GGA-PBEsol gives LiCrTiO4 (Imma) (+2.4% biaxial strain in the (010) plane) a length of lattice vector a of 5.920 angstrom, a lattice constant b of 5.828 angstrom, a lattice constant c of 8.419 angstrom, a density of 3.905 g/cm³, a mean NN distance of 1.976 angstrom and a d_min(Cr–first shell) of 1.988 angstrom.

GGA-PBE gives BaCaMg2Zn2 (No. 38) (+2% biaxial strain in the (100) plane) a length of lattice vector a of 9.548 angstrom, a lattice constant b of 6.361 angstrom, a lattice constant c of 10.75 angstrom, a density of 3.631 g/cm³, a mean NN distance of 3.058 angstrom and a d_min(Mg–first shell) of 2.888 angstrom.

GGA-PBE gives Sn2SSe (No. 123) a length of lattice vector a of 4.211 angstrom, a lattice constant c of 5.959 angstrom, a density of 5.476 g/cm³, a mean NN distance of 2.977 angstrom, a d_min(Sn–first shell) of 2.977 angstrom and a maximum distance from Sn to its first-shell neighbors of 2.979 angstrom.

GGA-PBEsol gives La2ScAlO6 (No. 87) (+1.6% biaxial strain in the (001) plane) a length of lattice vector a of 5.582 angstrom, a lattice constant c of 7.776 angstrom, a density of 6.110 g/cm³, a mean NN distance of 2.035 angstrom, a d_min(Al–first shell) of 1.861 angstrom and a maximum distance from Al to its first-shell neighbors of 1.950 angstrom.

GGA-PBEsol gives wurtzite ZnO (-0.5% uniaxial strain along [11-20]) a length of lattice vector a of 3.239 angstrom, a lattice constant c of 5.233 angstrom, a density of 5.705 g/cm³, a mean NN distance of 1.972 angstrom, a d_min(O–first shell) of 1.972 angstrom and a maximum distance from O to its first-shell neighbors of 1.979 angstrom. In experiments on unstrained ZnO (wurtzite, P63mc), a = 3.249, c = 5.207 Å (300 K). In experiments on unstrained ZnO (zincite, P63mc), the density is 5.61 g/cm³.

PBE+U gives Sr4GdGa9 (R-3m) a length of lattice vector a of 5.742 angstrom and a lattice constant c of 35.09 angstrom.

GGA-PBEsol gives In2Al2P3Sb (No. 6) a length of lattice vector a of 7.130 angstrom, a lattice constant b of 4.115 angstrom, a lattice constant c of 7.179 angstrom, a density of 4.161 g/cm³, a mean NN distance of 2.473 angstrom and a ∠(a, c) of the conventional cell of 109.2 deg.

GGA-PBEsol gives InGaO3 (R-3) (+0.5% uniaxial strain along [1-100]) a length of lattice vector a of 5.259 angstrom, a lattice constant c of 14.10 angstrom, a density of 6.888 g/cm³, a mean NN distance of 1.988 angstrom, a d_min(In–first shell) of 2.109 angstrom and a maximum distance from In to its first-shell neighbors of 2.283 angstrom.

GGA-PBEsol gives MgZnSe2 (No. 8) (+1.2% uniaxial strain along [001]) a length of lattice vector a of 15.10 angstrom, a lattice constant b of 4.067 angstrom, a lattice constant c of 7.194 angstrom, a density of 4.223 g/cm³, a mean NN distance of 2.478 angstrom and a d_min(Mg–first shell) of 2.539 angstrom.

r²SCAN gives In6AlPAs6 (Cm) (-1% biaxial strain in the (010) plane) a length of lattice vector a of 13.96 angstrom, a lattice constant b of 4.278 angstrom, a lattice constant c of 12.63 angstrom, a density of 5.293 g/cm³, a mean NN distance of 2.561 angstrom and a d_min(As–first shell) of 2.450 angstrom.

PBE+U predicts that Fe3Sb4O6F6 (No. 217) has a length of lattice vector a of 8.410 angstrom.

DFT-LDA predicts that Y4HfZrSi2O14 (No. 8) has a length of lattice vector a of 11.18 angstrom, a lattice constant b of 9.021 angstrom, a lattice constant c of 6.754 angstrom, a density of 4.901 g/cm³, a mean NN distance of 1.841 angstrom and a ∠(a, c) of the conventional cell of 115.7 deg.

GGA-PBEsol predicts that GeSiO4 (No. 216) (at 1.5 GPa) (remark: doubtful) has a length of lattice vector a of 7.645 angstrom, a mean NN distance of 1.619 angstrom and a mean distance d_avg of the 4 nearest atoms from the Ge site of 1.709 angstrom.

GGA-PBEsol predicts that CaMn4O8 (No. 166) (-1% biaxial strain in the (0001) plane) has a length of lattice vector a of 5.554 angstrom, a lattice constant c of 16.77 angstrom, a density of 4.311 g/cm³, a mean NN distance of 1.939 angstrom, a d_min(O–first shell) of 1.890 angstrom and a maximum distance from O to its first-shell neighbors of 1.926 angstrom.

GGA-PBEsol predicts that RbCeOSe (No. 25) (+3.6% biaxial strain in the (001) plane) has a length of lattice vector a of 4.096 angstrom, a lattice constant b of 5.613 angstrom, a lattice constant c of 5.405 angstrom, a density of 4.283 g/cm³, a mean NN distance of 2.590 angstrom and a d_min(O–first shell) of 2.196 angstrom.

GGA-PBE predicts that orthorhombic SrSnO3 (Pnma) has a length of lattice vector a of 5.813 angstrom, a lattice constant b of 8.181 angstrom, a lattice constant c of 5.777 angstrom, a density of 6.149 g/cm³, a mean NN distance of 2.178 angstrom and a d_min(Sr–first shell) of 2.516 angstrom. In experiments on it, a = 4.03 Å (perovskite, on the paper's own axes) and the density is 6.434 g/cm³ (perovskite, from unit-cell volume).

GGA-PBE gives Pb2TiSnO6 (No. 25) (+0.5% biaxial strain in the (001) plane) a length of lattice vector a of 4.054 angstrom, a lattice constant b of 8.043 angstrom, a lattice constant c of 4.239 angstrom, a density of 8.134 g/cm³, a mean NN distance of 2.068 angstrom and a d_min(Sn–first shell) of 2.031 angstrom.

GGA-PBE gives CaAu5 (No. 216) a length of lattice vector a of 7.861 angstrom, a density of 14.02 g/cm³ and a mean NN distance of 2.935 angstrom. As measured, it has a = 7.747 Å (C15b).

GGA-PBE predicts that Pt2TlS3 (No. 164) has a length of lattice vector a of 7.202 angstrom, a lattice constant c of 6.243 angstrom, a density of 8.179 g/cm³, a mean NN distance of 2.489 angstrom, a d_min(S–first shell) of 2.360 angstrom and a maximum distance from S to its first-shell neighbors of 2.416 angstrom.

GGA-PBEsol gives YScN2 (No. 156) (-1% biaxial strain in the (0001) plane) a length of lattice vector a of 3.270 angstrom, a lattice constant c of 16.25 angstrom, a density of 5.361 g/cm³, a mean NN distance of 2.308 angstrom, a d_min(Sc–first shell) of 2.275 angstrom and a maximum distance from Sc to its first-shell neighbors of 2.279 angstrom.

GGA-PBEsol gives Hf2ZrTiSi4 (No. 6) a length of lattice vector a of 5.173 angstrom, a lattice constant b of 3.727 angstrom, a lattice constant c of 6.775 angstrom, a density of 7.734 g/cm³, a mean NN distance of 2.547 angstrom and a ∠(a, c) of the conventional cell of 90.59 deg.

rev-vdW-DF2 predicts that WMoSe2Te2 (No. 156) (+2% biaxial strain in the (0001) plane) has a length of lattice vector a of 3.487 angstrom, a lattice constant c of 13.46 angstrom, a density of 8.120 g/cm³, a mean NN distance of 2.627 angstrom, a d_min(Se–first shell) of 2.572 angstrom and a maximum distance from Se to its first-shell neighbors of 2.577 angstrom.

GGA-PBEsol predicts that rock-salt TiN has a length of lattice vector a of 4.210 angstrom, a density of 5.506 g/cm³, a mean NN distance of 2.105 angstrom, a d_min(N–first shell) of 2.105 angstrom and a maximum distance from N to its first-shell neighbors of 2.105 angstrom. When TiN (Fm-3m) is measured, a = 4.246 Å (fcc) and the density is 5.432 g/cm³ (B1, calculated from lattice constant).

GGA-PBE predicts that NaLaRu2O6 (No. 38) (+1% biaxial strain in the (001) plane) has a length of lattice vector a of 7.479 angstrom, a lattice constant b of 3.264 angstrom, a lattice constant c of 9.894 angstrom, a density of 6.326 g/cm³, a mean NN distance of 2.094 angstrom and a d_min(O–first shell) of 1.877 angstrom.